First-principles data

compound, symmetry, case, theory, remark, result, lab value
calcite-type GaBO3(10-14) surface, -, O termination above GaBO, r2SCAN meta-GGA, -, occupied surface-state energy referenced to the valence band top 0.74 eV; depth of empty surface states below the conduction band minimum 0.29 eV; average surface stress (fxx + fyy)/2 (positive in tension) 2.7 N/m, -
In2CaS4, "Cccm, #66", "substitutional F on the S site (FS), position 8l, fractional coordinates 0.21, 0.93, 0, optimal growth conditions for incorporating the defect", r2SCAN with HSE06 band edges, further charges may be stable, E_form (EF at midgap) 1.17 eV, -
cubic HgTe, "F-43m, #216", single copper impurity atom, r2SCAN+rVV10, it replaces Hg; with a chemical potential of -0.32 eV for the replaced atom, impurity solution energy relative to its pure element 0.06 eV, -
AlSiO4H phase Egg(10-1) surface, -, O termination above H, r2SCAN meta-GGA, -, vertical relaxation of surface oxygen (negative towards the centre of the slab) 0.05 angstrom, -
wurtzstannite HgCu2GeS4, -, substitutional Sb on the Ge site (SbGe), r2SCAN with HSE06 band edges, -, ε(1+/0) − Ev 0.89 eV; Ec − ε(1+/0) 0.29 eV, -
VCa2O4Cl, "Pbcm, #57", substitutional Si on the vanadium site (Si_V), HSE06 hybrid DFT, further charges may be stable, ε(0/1-) − Ev 0.71 eV; Ec − ε(0/1-) 4.22 eV, -
Au2Tm(101) surface, "I4/mmm, #139", Au termination above Tm, r2SCAN meta-GGA, -, work function φ 4.55 eV, -
ferroelectric orthorhombic HfO2, -, Zr-vacancy pair (ZrHf–VHf), HSE06 hybrid DFT, Zr_Hf–v_Hf can rearrange into a lower defect, metastable ε(2-/3-) − Ev 2.16 eV; metastable Ec − ε(2-/3-) 3.92 eV, -
ZnCu2SiSe2S2, "C2, #5", "substitutional N on the S site (NS), optimal growth conditions for forming the defect", r2SCAN with HSE06 band edges, further charges may be stable, defect formation energy at the valence band maximum (q = 0) 2.67 eV; defect formation energy at the valence band maximum (q = -1) 3.25 eV, -
1T-ZrSe2, "P-3m1, #164", "substitutional Hf on the Zr site (HfZr), optimal growth conditions for forming the defect", r2SCAN+rVV10 with HSE06 band edges, -, defect formation energy at the valence band maximum (q = 0) -0.01 eV, -
4H-SiC, -, "Hf_i diffusion, 4+ charge state", r2SCAN meta-GGA, this method missed its lab check, diffusion barrier in the (0 0 1) plane 2.25 eV, -
ZnSr2P2, "Ibam, #72", H in an interstitial position (H_i), r2SCAN+rVV10 with HSE06 band edges, -, ε(1+/1-) − Ev 0.86 eV; Ec − ε(1+/1-) 0.54 eV, -
sphalerite-type CdTe, -, vacancy-vacancy pair (VCd–VCd), r2SCAN meta-GGA, v_Cd–v_Cd(0) can rearrange into a lower defect; the host may rearrange around v_Cd–v_Cd(0); v_Cd–v_Cd can rearrange into a lower defect, ε(0/2-) − Ev 0.49 eV, -
BiCuS2, Pnma, interstitial Bi, HSE06 hybrid DFT, -, ε(3+/1+) − Ev 0.58 eV; Ec − ε(3+/1+) 0.72 eV, -
zinc-blende GaAs, -, substitutional Si on the Ga site (SiGa), HSE06 hybrid DFT, further charges may be stable, Ec − ε(1+/0) 0.00 eV, "GaAs (zincblende, F-43m): defect level below the conduction band 0.00581 eV (for Si, donor)"
BaHfB2O6, "R-3c, #167", H in an interstitial position (H_i), HSE06 hybrid DFT, -, ε(1+/1-) − Ev 3.61 eV; Ec − ε(1+/1-) 2.98 eV, -
Ti3Zn2O8, "P4332, #212", "Zn self-interstitial (Zn_i), optimal growth conditions for forming the defect", r2SCAN with HSE06 band edges, further charges may be stable, defect formation energy at the valence band maximum (q = +2) -6.76 eV; defect formation energy at the valence band maximum (q = +1) -3.04 eV, -
y-Y2Si2O7(001) surface, -, half a plane of Y termination above O and 2 O, r2SCAN meta-GGA, -, vertical relaxation of surface yttrium (negative towards the centre of the slab) -0.37 angstrom, -
SnGa2Se4, "Cccm, #66", "vacant Se site (VSe), crystallographic site 8l, atomic coordinates 0.23, 0.92, 0", r2SCAN+rVV10 with HSE06 band edges, "further charges may be stable; The perfect crystal gains by a distortion that a defect or a carrier set off in another calculation, so it is probably unstable at 0 K, and these numbers are for the undistorted form", ε(2+/0) − Ev 0.79 eV; Ec − ε(2+/0) 1.22 eV, -
ordered Sn0.25Ge0.75O2, "Immm, #71", "vacant Ge site (VGe), Wyckoff position 2b at (0, 0.5, 0.5)", r2SCAN with HSE06 band edges, further charges may be stable, number of singly occupied orbitals in the +2 charge state 0.00; number of singly occupied orbitals in the +1 charge state 1; number of singly occupied orbitals in the 0 charge state 0.00; number of singly occupied orbitals in the -2 charge state 2; number of singly occupied orbitals in the -3 charge state 1; number of singly occupied orbitals in the -4 charge state 0.00, -
RhInSr3O6, "R-3c, #167", H in an interstitial position (H_i), r2SCAN with HSE06 band edges, -, zero-phonon line energy E_ZPL for capture of a hole by the defect with charge -1 2.04 eV; lattice relaxation energy for hole capture by the -1 charge state 1.03 eV; emission maximum assuming radiative hole capture by a center of charge -1 1.01 eV; full width at half maximum of the emission band at 300 K for hole capture at charge -1 0.56 eV, -
MoSeS, P-3m1, "interstitial S, in the growth that favours it most", r2SCAN+rVV10 with HSE06 band edges, further charges may be stable, E_form (EF at midgap) 3.11 eV, -
YxGd1−xTiO3 (x = 0.25), "Pnma, #62", random solid solution, r2SCAN+U, -, mean magnitude of ms(Gd) inside atomic spheres 6.82 μ_B; mean magnitude of ms(Ti) inside atomic spheres 0.67 μ_B, -
wurtzite ZnO, -, H-H pair (H_i–H_i), PBE0, -, association energy (positive means attraction) for (H_i–H_i)^2+ from H_i^1+ + H_i^1+ -0.29 eV, -
Bi4Au3La3, "I-43d, #220", substitutional O on the Bi site (OBi), r2SCAN+rVV10 with HSE06 band edges, -, ε(1+/1-) − Ev 0.40 eV; Ec − ε(1+/1-) 0.38 eV; ε(1-/2-) − Ev 0.59 eV; Ec − ε(1-/2-) 0.18 eV; ε(2-/3-) − Ev 0.71 eV; Ec − ε(2-/3-) 0.06 eV, -
SiPF, R3m, -, r2SCAN+rVV10, -, nearest-neighbour Si–F distance 1.60 angstrom; nearest-neighbour Si–P distance 2.24 angstrom, -
VNbCu6Te8, "P-42m, #111", "substitutional F on the Te site (F_Te), Wyckoff 4n, x = 0.25, y = 0.25, z = 0.37", r2SCAN+rVV10 with HSE06 band edges, -, ε(1+/0) − Ev 0.40 eV; Ec − ε(1+/0) 0.95 eV, -
Ru2MgSc3(001) surface, "P4/mmm, #123", "Mg termination above Sc and, on the other side, Sc termination above Ru", r2SCAN meta-GGA, -, average surface formation energy 0.82 J/m2; mean direction-averaged surface stress (tensile positive) 1.0 N/m, -
Sc2Se3O10, "P21/c, #14", "substitutional F on the O site (FO), 4e site (0.23, 0.53, 0.48), in equilibrium with the decomposition products of the host", r2SCAN with HSE06 band edges, -, defect formation energy at the valence band maximum (q = +1) -1.01 eV; defect formation energy at the valence band maximum (q = 0) 1.69 eV; defect formation energy at the valence band maximum (q = -1) 5.02 eV, -
LaBa2SbO6, "R-3, #148", substitutional Mg on the La site (MgLa), r2SCAN with HSE06 band edges, -, number of singly occupied orbitals in the +2 charge state 1; number of singly occupied orbitals in the +1 charge state 0.00; number of singly occupied orbitals in the 0 charge state 1; number of singly occupied orbitals in the -1 charge state 0.00, -
Na2CsBO3(010) surface, "Pmmn, #59", Na termination above CsBO3, r2SCAN meta-GGA, -, vertical relaxation of surface sodium (negative towards the centre of the slab) -0.37 angstrom, -
AlGaSr2Se5, "Cmc21, #36", "substitutional N on the Se site (NSe), Wyckoff site 4a, (x, y, z) = (0, 0.31, 0.29), atomic chemical potentials minimizing the defect formation energy", r2SCAN+rVV10 with HSE06 band edges, -, defect formation energy at the valence band maximum (q = +3) 2.35 eV; defect formation energy at the valence band maximum (q = +2) 2.14 eV; defect formation energy at the valence band maximum (q = +1) 2.19 eV; defect formation energy at the valence band maximum (q = 0) 2.85 eV; defect formation energy at the valence band maximum (q = -1) 3.75 eV, -